Compound; Space group; Case; experiment; Theory; Remark; Result
Nb6Zn7; R-3m; Ga substituting for Zn (Ga_Zn) (6-fold site), 1 in 28; -; PBEsol; -; DOS within ~0.4 eV of EF 0.643 states/eV per atom
radium oxide(11-20); P63/mmc; 15.5 Å film; -; LDA (VWN); doubtful: it includes the strain energy of another functional's geometry; surface formation energy 0.63 J m-2
LaSeO3F(010); P21/m; 14.7 Å film; -; HSE12s; doubtful: the cells may differ in a second way, such as a distortion that only some of them made, so their differences needn't come from the stated change; calculated min. direct gap 5.788 eV
Ba3In2Ge2(010); Immm; 10.1 Å film; -; r2SCAN; -; WF 2.75 eV
ScCuSe2; P3m1; -; -; rMS-RPBEl; doubtful: it includes the strain energy of another functional's geometry; formation energy per atom -1.06 eV/atom
Cu2CrS4; I-42m; -; -; HSE06; -; average electron effective mass 1.56 m0
Zr8Pd5Pt3Sn2Ge2Si4; Cm; -; -; r2SCAN+rVV10; -; average electron effective mass 0.73 m0
Sc3Rh2In3; P-62m; (10-10) surface, 19.2 Å film; -; r2SCAN+SOC; -; surface formation energy 1.55 J m-2
La2Cu2O5; Pbam; vanadium substituting for La, 1 in 8; -; HISS; -; DOS within ~0.4 eV of EF 0.180 states/eV per atom
orthorhombic calcium titanium oxide; -; -; band gap = 3.4 eV; HSE06; -; "calculated maximum gap around the Fermi energy 3.912 eV; calculated energy separation between the highest filled and lowest empty states 3.912 eV"
Pt2Cu3; C2/m; neutral C interstitial, 30-atom cell; -; r2SCAN+SOC; -; DOS within ~0.4 eV of EF 0.510 states/eV per atom
Ag2In; P-6m2; neutral Ag monovacancy (V_Ag) (site 3 of 4), 48-atom cell, Ag-rich; -; PBEsol; -; formation energy E_f 1.10 eV
Sc2PSb; C2/m; -; -; optB88-vdW; -; DOS within ~0.4 eV of EF 0.264 states/eV per atom
delafossite silver indium oxide; -; Ca substituting for In (Ca_In), 1 in 7; -; PBEsol; -; substitutional energy -1.82 eV
RuCu3Al8; Pm-3m; Fe substituting for Al, 1 in 32; -; HSE06; -; substitutional energy 1.37 eV
CsPbIrH6; P3m1; -; -; r2SCAN+rVV10; -; "calculated maximum gap around the Fermi energy 2.414 eV; calculated energy separation between the highest filled and lowest empty states 2.414 eV"
hcp barium metal; P63/mmc; neutral Ne in an interstitial position (Ne_i), 36-atom cell, from the pure elements; -; r2SCAN; -; formation energy E_f 0.78 eV
Zr3Pd4Ge2Si2; C2/m; Sb substituting for Si, 1 in 6; -; PBEsol; -; DOS within ~0.4 eV of EF 0.393 states/eV per atom
ZrCoC(10-10); P-62m; 10.3 Å film; -; r2SCAN+rVV10; -; net spin moment 0.33 μB/atom
Ba2MgSbO6; Fm-3m; Bi substituting for Sb (Bi_Sb), 1 in 4; -; PBEsol; -; DOS within ~0.4 eV of EF 0.655 states/eV per atom
CuAu5Sn4; I4; (110) surface, 5.9 Å film; -; r2SCAN; -; surface formation energy 0.49 J m-2
Hf3Ti3GeSi2; P-62m; (10-10) surface, 6.0 Å film; -; PBEsol; -; DOS within ~0.2 eV of EF 1.464 states/eV per atom
calcium nitride fluoride; Fd-3m; -; -; PET-MAD-S 1.6 (machine-learned potential); -; B0 73 GPa
TaNbCo; Fmmm; -; -; r2SCAN; -; "a 4.983 Å; unit-cell parameter b 8.490 Å; cell length c 8.709 Å"
WMo2O6(100); P42/mnm; 7.4 Å film; -; r2SCAN; -; surface formation energy 1.60 J m-2
ZrGa2Al3(001); C2/c; 3.9 Å film; -; LDA; -; DOS within ~0.2 eV of EF 0.430 states/eV per atom
Tl4InBr5(110); I4/m; 22.0 Å film; -; HSE06; -; calculated min. direct gap 2.708 eV
La2Mn2CGe2; C2/m; neutral Mn antisite on the Ge site (Mn_Ge), 28-atom cell, from the pure elements; -; PBEsol; doubtful: the cells may be in different spin or electronic states, so their differences needn't come from the stated change; formation energy E_f 2.18 eV
Co4PtNi4; I4/mmm; neutral Ni vacancy, 27-atom cell, from the pure elements; -; PET-OMat-S (machine-learned potential); -; formation energy E_f 1.64 eV
D022 VAl3; I4/mmm; Hf substituting for Al (site 2 of 2), 1 in 27; -; r2SCAN; -; DOS within ~0.4 eV of EF 0.283 states/eV per atom
Al2BP3; -; (100) film, about 7 Å thick (on the ordered crystal's own axes), with Sb for the outermost P; -; LDA; -; E_vac − E_VBM 5.10 eV
Ti4CoPd; P4/mmm; neutral Ti monovacancy (V_Ti) (14-fold site), 24-atom cell, from the pure elements; -; PET-OMat-S (machine-learned potential); -; formation energy E_f 2.51 eV